Calculated properties

KBaHfTaO6 (F-43m) was studied in DFT (r2SCAN), where its volume equals 13.7 Å³/atom.
Within DFT (r2SCAN), TlScO3 (R3c) is found to have a volume of 12.9 Å³/atom.